Computed values

The (110) surface of FeSi26C27 (F-43m) was studied in DFT-r2SCAN, where its work function equals 5.3 eV.
Heusler Co2FeGe(111) surface (#225) was studied in r2SCAN+rVV10, where its work function equals 4.7 eV.
Within DFT-r2SCAN, the (010) surface plane of hafnium aluminum nitride Hf3AlN (#63) is found to have a work function of 4.8 eV.
The (103) surface of PdZnIn (Pnma) was studied in DFT-r2SCAN, where its work function equals 4.2 eV.
Within DFT-r2SCAN, the (10-14) surface plane of scandium titanium indium boride Sc8Ti9InB36 (#166) is found to have a work function of 3.9 eV.
Within DFT-r2SCAN, the (102) surface plane of cobalt aluminum silicide Co3Al2Si (#123) is found to have a work function of 4.8 eV.
The (411) surface of Hf5Hg3 (I4/mcm) was studied in DFT-r2SCAN, where its work function equals 4.0 eV.
Within r2SCAN+rVV10, Ge3Te4(0001) surface (#166) is found to have a work function of 4.9 eV.